Relaxed structures from a DFT study of atomic C adsorbed on Si-terminated TaSi2(10-12) precovered with 15.7 Si per nm²

They can include metastable forms and reference structures, such as a clean host or a free molecule. Learned potentials proposed many of the starting structures, and made any amorphous part.

A slab (CSi84Ta27), relaxed in rev-vdW-DF2 with the first 45 atoms held:
112
Lattice="14.3049 0 0 -4.6427 10.6756 0 0 0 25" pbc="T T F"
Si 10.787 1.638 6
Si 6.519 2.264 6.038
Si -0.298 5.197 6
Si 9.74 5.822 6.038
Si 2.923 8.755 6
Si -1.344 9.381 6.038
Si 13.721 0.529 6.488
Si 2.636 4.087 6.488
Si 5.857 7.646 6.488
Ta 8.317 0.564 6.88
Si 4.068 1.101 6.86
Ta 11.538 4.123 6.88
Si 7.289 4.66 6.86
Ta 0.454 7.681 6.88
Si 10.509 8.218 6.86
Ta 0.257 3.004 7.31
Ta 3.478 6.563 7.31
Ta 6.698 10.121 7.31
Ta 1.67 0.107 7.74
Ta 4.891 3.665 7.74
Ta 8.112 7.224 7.74
Si 9.069 3.049 7.759
Si -2.015 6.607 7.759
Si 1.205 10.166 7.759
Si 12.182 1.921 8.132
Si 1.098 5.48 8.132
Si 4.319 9.038 8.132
Si 6.761 2.045 8.581
Si 2.493 2.671 8.62
Si 9.981 5.604 8.581
Si 5.714 6.229 8.62
Si -1.103 9.162 8.581
Si 8.935 9.788 8.62
Si 9.695 0.936 9.069
Si -1.389 4.494 9.069
Si 1.831 8.053 9.069
Si 0.042 1.508 9.442
Si 3.263 5.067 9.442
Si 6.483 8.625 9.442
Ta 4.291 0.971 9.461
Ta 7.512 4.53 9.461
Ta 10.733 8.088 9.461
Ta 10.536 3.411 9.891
Ta -0.548 6.97 9.891
Ta 2.672 10.528 9.891
Ta 11.945 0.516 10.338
Si 5.026 3.45 10.315
Ta 0.856 4.071 10.306
Ta 4.078 7.625 10.327
Si -2.849 10.581 10.297
Si 8.257 7.026 10.352
Si 8.191 2.296 10.693
Si 11.408 5.847 10.704
Si 0.284 9.428 10.668
Si 2.749 2.478 11.166
Si 12.767 3.048 11.194
Si 5.919 5.976 11.2
Si 1.708 6.636 11.19
Si 9.196 9.561 11.169
Si 4.928 10.174 11.224
Si 5.723 1.307 11.576
Si 8.961 4.887 11.595
Si -2.141 8.469 11.583
Si 2.427 9.013 11.992
Ta 0.292 1.385 12.104
Si 10.332 1.955 12.129
Ta 3.455 4.95 12.133
Si -0.694 5.484 12.135
Ta 6.761 8.466 12.089
Ta 3.244 0.252 12.383
Ta 6.522 3.745 12.431
Ta 9.731 7.337 12.536
Si 12.068 0.243 12.923
Ta 7.929 0.97 12.93
Si 1.1 3.859 12.894
Si 4.407 7.587 12.919
Ta 0.061 8.059 12.87
Ta 11.168 4.481 12.993
Si 4.308 2.547 13.243
Si -3.599 9.712 13.239
Si 7.366 6.123 13.262
Si -2.222 6.924 13.514
Si 8.8 3.452 13.618
Si 0.828 10.5 13.703
Si -1.029 3.171 13.839
Si 1.574 6.208 13.815
Si 10.054 0.095 14.236
Si 8.444 8.889 14.245
Si 3.387 9.381 14.273
Si 1.82 1.531 14.352
Si 13.804 0.541 14.62
Si 4.238 5.813 14.575
Si 2.871 3.678 14.679
Si 9.465 5.898 14.767
Si 6.25 2.083 14.897
Si 6.456 7.84 14.882
Si 6.213 4.515 15.003
Si -1.572 10.238 14.985
Si 10.85 3.081 15.245
Si 1.291 8.631 15.304
Si -1.103 7.884 15.419
Si 8.707 1.846 15.479
C 10.844 4.905 15.483
Si -1.788 5.562 15.614
Si -0.325 3.795 16.125
Si 1.642 5.113 16.063
Si 7.557 6.109 16.142
Si 5.14 0.175 16.172
Si 2.953 7.094 16.221
Si 4.797 8.911 16.168
Si 12.574 1.797 16.308
Si 10.307 0.413 16.646

A slab (CSi84Ta27), relaxed in rev-vdW-DF2 with the first 45 atoms held:
112
Lattice="14.3049 0 0 -4.6427 10.6756 0 0 0 25" pbc="T T F"
Si 10.787 1.638 6
Si 6.519 2.264 6.038
Si -0.298 5.197 6
Si 9.74 5.822 6.038
Si 2.923 8.755 6
Si -1.344 9.381 6.038
Si 13.721 0.529 6.488
Si 2.636 4.087 6.488
Si 5.857 7.646 6.488
Ta 8.317 0.564 6.88
Si 4.068 1.101 6.86
Ta 11.538 4.123 6.88
Si 7.289 4.66 6.86
Ta 0.454 7.681 6.88
Si 10.509 8.218 6.86
Ta 0.257 3.004 7.31
Ta 3.478 6.563 7.31
Ta 6.698 10.121 7.31
Ta 1.67 0.107 7.74
Ta 4.891 3.665 7.74
Ta 8.112 7.224 7.74
Si 9.069 3.049 7.759
Si -2.015 6.607 7.759
Si 1.205 10.166 7.759
Si 12.182 1.921 8.132
Si 1.098 5.48 8.132
Si 4.319 9.038 8.132
Si 6.761 2.045 8.581
Si 2.493 2.671 8.62
Si 9.981 5.604 8.581
Si 5.714 6.229 8.62
Si -1.103 9.162 8.581
Si 8.935 9.788 8.62
Si 9.695 0.936 9.069
Si -1.389 4.494 9.069
Si 1.831 8.053 9.069
Si 0.042 1.508 9.442
Si 3.263 5.067 9.442
Si 6.483 8.625 9.442
Ta 4.291 0.971 9.461
Ta 7.512 4.53 9.461
Ta 10.733 8.088 9.461
Ta 10.536 3.411 9.891
Ta -0.548 6.97 9.891
Ta 2.672 10.528 9.891
Ta 11.952 0.512 10.283
Si 5.035 3.45 10.331
Ta 0.867 4.087 10.334
Si 8.272 7.013 10.349
Ta 4.082 7.618 10.34
Si -2.836 10.572 10.296
Si 8.187 2.284 10.687
Si 11.4 5.862 10.686
Si 0.294 9.439 10.678
Si 12.781 3.037 11.117
Si 4.934 10.161 11.123
Si 2.748 2.465 11.181
Si 5.919 5.973 11.236
Si 1.71 6.651 11.181
Si 9.143 9.512 11.201
Si 5.698 1.311 11.61
Si -2.162 8.446 11.636
Si 8.889 4.908 11.65
Ta 6.725 8.492 12.027
Si 2.458 9.005 12.048
Ta 0.284 1.373 12.071
Si 10.439 1.895 12.099
Ta 3.443 4.939 12.138
Si -0.719 5.493 12.113
Ta 3.223 0.248 12.421
Ta 6.519 3.724 12.49
Ta 9.763 7.276 12.554
Si 12.258 0.301 12.841
Ta 0.073 8.063 12.841
Ta 7.913 0.88 12.899
Ta 11.11 4.489 12.881
Si 1.083 3.907 12.968
Si 4.443 7.534 12.975
Si -3.664 9.683 13.14
Si 4.276 2.581 13.296
Si 7.366 6.199 13.326
Si 8.903 3.191 13.459
Si -1.096 3.143 13.562
Si -2.129 6.805 13.595
Si 5.492 10.323 13.664
Si 0.863 10.48 13.708
Si 1.659 6.319 13.81
Si 1.643 1.42 14.418
Si 3.456 9.329 14.429
Si 4.218 5.745 14.598
Si 7.45 8.301 14.566
Si 2.716 3.528 14.822
Si 13.716 0.376 14.876
Si 6.334 2.176 14.926
Si 6.33 4.656 15.044
Si -1.412 10.394 15.029
Si 9.95 6.031 15.099
Si 9.773 8.725 15.195
Si 1.363 8.587 15.349
Si 8.752 1.659 15.403
Si 10.137 3.704 15.446
Si -1.034 8.096 15.39
Si 12.383 2.909 15.748
Si 1.066 4.963 15.828
Si 5.434 8.837 15.883
Si 10.748 0.36 15.954
C 12.41 1.102 15.97
Si -2.13 6.134 16.011
Si 7.735 6.317 16.004
Si 5.269 0.266 16.194
Si 2.617 6.672 16.212
Si -0.855 4.499 17.144

A slab (CSi84Ta27), relaxed in rev-vdW-DF2 with the first 45 atoms held:
112
Lattice="14.3049 0 0 -4.6427 10.6756 0 0 0 25" pbc="T T F"
Si 10.787 1.638 6
Si 6.519 2.264 6.038
Si -0.298 5.197 6
Si 9.74 5.822 6.038
Si 2.923 8.755 6
Si -1.344 9.381 6.038
Si 13.721 0.529 6.488
Si 2.636 4.087 6.488
Si 5.857 7.646 6.488
Ta 8.317 0.564 6.88
Si 4.068 1.101 6.86
Ta 11.538 4.123 6.88
Si 7.289 4.66 6.86
Ta 0.454 7.681 6.88
Si 10.509 8.218 6.86
Ta 0.257 3.004 7.31
Ta 3.478 6.563 7.31
Ta 6.698 10.121 7.31
Ta 1.67 0.107 7.74
Ta 4.891 3.665 7.74
Ta 8.112 7.224 7.74
Si 9.069 3.049 7.759
Si -2.015 6.607 7.759
Si 1.205 10.166 7.759
Si 12.182 1.921 8.132
Si 1.098 5.48 8.132
Si 4.319 9.038 8.132
Si 6.761 2.045 8.581
Si 2.493 2.671 8.62
Si 9.981 5.604 8.581
Si 5.714 6.229 8.62
Si -1.103 9.162 8.581
Si 8.935 9.788 8.62
Si 9.695 0.936 9.069
Si -1.389 4.494 9.069
Si 1.831 8.053 9.069
Si 0.042 1.508 9.442
Si 3.263 5.067 9.442
Si 6.483 8.625 9.442
Ta 4.291 0.971 9.461
Ta 7.512 4.53 9.461
Ta 10.733 8.088 9.461
Ta 10.536 3.411 9.891
Ta -0.548 6.97 9.891
Ta 2.672 10.528 9.891
Ta 11.949 0.523 10.333
Si 5.039 3.451 10.31
Ta 0.863 4.065 10.313
Si 8.283 7.047 10.346
Ta 4.074 7.63 10.346
Si -2.839 10.575 10.296
Si 8.179 2.283 10.715
Si 11.407 5.871 10.67
Si 0.304 9.431 10.69
Si 2.758 2.48 11.145
Si 12.771 3.061 11.19
Si 5.912 5.978 11.173
Si 1.708 6.64 11.178
Si 9.172 9.543 11.195
Si 4.91 10.175 11.261
Si 5.735 1.303 11.604
Si 8.891 4.953 11.644
Si -2.196 8.443 11.653
Ta 0.307 1.408 12.044
Ta 6.777 8.509 11.987
Si 10.376 1.925 12.068
Ta 3.49 4.962 12.131
Si -0.714 5.5 12.125
Si 2.46 9.002 12.136
Ta 3.261 0.264 12.378
Ta 6.527 3.727 12.434
Ta 9.71 7.343 12.643
Ta 11.133 4.468 12.81
Si 12.15 0.27 12.927
Si 1.046 3.884 12.908
Ta 0.034 8.052 12.871
Ta 7.95 0.913 12.992
Si 4.517 7.59 12.967
Si -3.639 9.788 13.143
Si 4.274 2.594 13.237
Si 7.323 6.237 13.193
Si 8.881 3.33 13.504
Si -2.187 6.826 13.601
Si 0.893 10.472 13.741
Si 1.659 6.297 13.775
Si -1.123 3.405 13.964
Si 10.183 0.369 14.282
Si 1.82 1.63 14.257
Si 4.585 5.699 14.494
Si 7.689 8.539 14.454
Si 3.822 9.311 14.513
Si 13.831 0.784 14.649
Si 2.822 3.787 14.682
Si 6.329 2.159 14.79
Si -1.563 10.31 14.942
Si 6.671 4.645 15.01
Si 10.79 3.461 15.179
Si 10.52 5.859 15.181
Si 9.926 9.07 15.307
Si 8.233 6.401 15.515
Si -0.927 8.018 15.457
Si 8.774 2.006 15.575
Si 3.034 6.838 15.91
C 2.779 8.613 15.873
Si 1.076 9.176 15.854
Si 5.883 9.227 15.934
Si 1.495 5.14 16.1
Si 4.89 0.698 16.203
Si -0.762 4.486 16.178
Si 12.635 2.224 16.254
Si 10.592 0.798 16.701
Si -2.095 6.402 16.805

A slab (CSi84Ta27), relaxed in rev-vdW-DF2 with the first 45 atoms held:
112
Lattice="14.3049 0 0 -4.6427 10.6756 0 0 0 25" pbc="T T F"
Si 10.787 1.638 6
Si 6.519 2.264 6.038
Si -0.298 5.197 6
Si 9.74 5.822 6.038
Si 2.923 8.755 6
Si -1.344 9.381 6.038
Si 13.721 0.529 6.488
Si 2.636 4.087 6.488
Si 5.857 7.646 6.488
Ta 8.317 0.564 6.88
Si 4.068 1.101 6.86
Ta 11.538 4.123 6.88
Si 7.289 4.66 6.86
Ta 0.454 7.681 6.88
Si 10.509 8.218 6.86
Ta 0.257 3.004 7.31
Ta 3.478 6.563 7.31
Ta 6.698 10.121 7.31
Ta 1.67 0.107 7.74
Ta 4.891 3.665 7.74
Ta 8.112 7.224 7.74
Si 9.069 3.049 7.759
Si -2.015 6.607 7.759
Si 1.205 10.166 7.759
Si 12.182 1.921 8.132
Si 1.098 5.48 8.132
Si 4.319 9.038 8.132
Si 6.761 2.045 8.581
Si 2.493 2.671 8.62
Si 9.981 5.604 8.581
Si 5.714 6.229 8.62
Si -1.103 9.162 8.581
Si 8.935 9.788 8.62
Si 9.695 0.936 9.069
Si -1.389 4.494 9.069
Si 1.831 8.053 9.069
Si 0.042 1.508 9.442
Si 3.263 5.067 9.442
Si 6.483 8.625 9.442
Ta 4.291 0.971 9.461
Ta 7.512 4.53 9.461
Ta 10.733 8.088 9.461
Ta 10.536 3.411 9.891
Ta -0.548 6.97 9.891
Ta 2.672 10.528 9.891
Ta 11.939 0.52 10.329
Si 5.058 3.447 10.294
Ta 0.867 4.066 10.321
Si 8.266 7.046 10.337
Ta 4.076 7.619 10.332
Si -2.806 10.584 10.349
Si 8.178 2.288 10.688
Si 11.398 5.885 10.671
Si 0.293 9.42 10.667
Si 2.707 2.414 11.143
Si 12.763 3.058 11.2
Si 5.898 5.981 11.207
Si 1.685 6.654 11.185
Si 9.144 9.538 11.204
Si 4.915 10.167 11.233
Si 5.701 1.246 11.648
Si 8.894 4.951 11.629
Si -2.203 8.478 11.71
Ta 0.291 1.373 12.02
Ta 6.738 8.481 12.011
Si 2.452 9.004 12.013
Si 10.394 1.912 12.061
Ta 3.435 5.001 12.14
Si -0.719 5.49 12.119
Ta 6.554 3.737 12.428
Ta 9.741 7.314 12.547
Ta 3.277 0.299 12.654
Ta 11.126 4.476 12.799
Ta 0.063 8.019 12.817
Si 12.064 0.231 12.935
Ta 7.922 0.916 12.925
Si 0.977 3.764 12.905
Si 4.313 2.747 12.972
Si 4.462 7.556 12.961
Si 7.38 6.234 13.206
Si -3.739 9.753 13.218
Si 8.908 3.283 13.437
Si -2.202 6.83 13.615
Si 1.012 10.356 13.737
Si 1.53 6.199 13.839
Si -1.173 3.474 14.014
Si 10.081 0.24 14.265
Si 1.586 1.504 14.342
Si 3.559 9.348 14.388
C 3.433 2.037 14.458
Si 2.738 3.829 14.566
Si 7.462 8.426 14.599
Si 13.539 0.934 14.668
Si 4.258 5.83 14.682
Si 6.455 2.308 14.887
Si 6.437 4.768 14.96
Si 10.633 3.565 15.198
Si 10.396 5.923 15.2
Si 1.393 8.347 15.195
Si -2.185 10.01 15.337
Si -0.997 7.953 15.434
Si 9.616 9.393 15.418
Si 4.469 0.864 15.498
Si 8.745 1.976 15.536
Si 8.085 6.343 15.638
Si 5.487 9.112 15.949
Si 1.394 5.07 16.016
Si 12.346 2.244 16.322
Si -0.843 4.42 16.251
Si 2.892 6.878 16.475
Si 10.38 0.683 16.721
Si -2.145 6.349 16.811

A slab (Si84Ta27), relaxed in rev-vdW-DF2 with the first 45 atoms held:
111
Lattice="14.3049 0 0 -4.6427 10.6756 0 0 0 25" pbc="T T F"
Si 10.787 1.638 6
Si 6.519 2.264 6.038
Si -0.298 5.197 6
Si 9.74 5.822 6.038
Si 2.923 8.755 6
Si -1.344 9.381 6.038
Si 13.721 0.529 6.488
Si 2.636 4.087 6.488
Si 5.857 7.646 6.488
Ta 8.317 0.564 6.88
Si 4.068 1.101 6.86
Ta 11.538 4.123 6.88
Si 7.289 4.66 6.86
Ta 0.454 7.681 6.88
Si 10.509 8.218 6.86
Ta 0.257 3.004 7.31
Ta 3.478 6.563 7.31
Ta 6.698 10.121 7.31
Ta 1.67 0.107 7.74
Ta 4.891 3.665 7.74
Ta 8.112 7.224 7.74
Si 9.069 3.049 7.759
Si -2.015 6.607 7.759
Si 1.205 10.166 7.759
Si 12.182 1.921 8.132
Si 1.098 5.48 8.132
Si 4.319 9.038 8.132
Si 6.761 2.045 8.581
Si 2.493 2.671 8.62
Si 9.981 5.604 8.581
Si 5.714 6.229 8.62
Si -1.103 9.162 8.581
Si 8.935 9.788 8.62
Si 9.695 0.936 9.069
Si -1.389 4.494 9.069
Si 1.831 8.053 9.069
Si 0.042 1.508 9.442
Si 3.263 5.067 9.442
Si 6.483 8.625 9.442
Ta 4.291 0.971 9.461
Ta 7.512 4.53 9.461
Ta 10.733 8.088 9.461
Ta 10.536 3.411 9.891
Ta -0.548 6.97 9.891
Ta 2.672 10.528 9.891
Ta 11.954 0.511 10.319
Si 5.036 3.455 10.32
Si 8.259 7.031 10.34
Ta 4.083 7.62 10.336
Si -2.84 10.573 10.29
Ta 0.861 4.086 10.367
Si 8.186 2.289 10.684
Si 11.396 5.86 10.688
Si 0.306 9.436 10.662
Si 12.773 3.037 11.129
Si 2.747 2.465 11.164
Si 5.925 5.987 11.242
Si 1.717 6.649 11.168
Si 9.152 9.514 11.195
Si 4.925 10.168 11.202
Si 5.709 1.315 11.601
Si 8.892 4.931 11.635
Si -2.158 8.457 11.621
Ta 6.732 8.479 12.025
Ta 0.303 1.386 12.074
Si 10.413 1.91 12.087
Ta 3.448 4.941 12.147
Si -0.721 5.507 12.091
Si 2.485 9.009 12.053
Ta 3.258 0.231 12.378
Ta 6.502 3.739 12.47
Ta 9.789 7.295 12.504
Ta 0.082 8.069 12.826
Si 12.187 0.215 12.903
Ta 7.918 0.897 12.907
Ta 11.106 4.488 12.909
Si 4.461 7.521 12.983
Si 1.078 3.914 13.053
Si 4.253 2.557 13.237
Si -3.684 9.726 13.165
Si 7.396 6.237 13.342
Si 8.848 3.254 13.438
Si -2.122 6.828 13.546
Si -1.162 3.048 13.582
Si 0.879 10.475 13.69
Si 1.677 6.331 13.762
Si 10.122 0.088 14.049
Si 1.832 1.453 14.311
Si 3.562 9.31 14.408
Si 7.414 8.385 14.597
Si 13.78 0.636 14.704
Si 4.193 5.717 14.652
Si 6.235 2.186 14.915
Si 2.831 3.567 14.863
Si 6.333 4.669 15.006
Si 9.948 6.202 15.023
Si -1.435 10.28 14.992
Si 9.74 8.769 15.191
Si 1.431 8.577 15.304
Si 8.592 1.788 15.416
Si 10.007 3.848 15.424
Si -0.965 7.976 15.388
Si 0.871 4.793 15.631
Si 12.076 2.624 15.697
Si -2.127 5.965 15.89
Si 5.543 9.169 15.942
Si 7.72 6.318 15.977
Si 5.243 0.211 16.153
Si 2.433 6.512 16.174
Si 10.533 0.811 16.423
Si -0.983 4.224 17.039
